Formula & Space group & Functional & Bulk modulus [GPa] \\
\hline
FePt$_2$Mn & Cmmm & PBEsol & 190 \\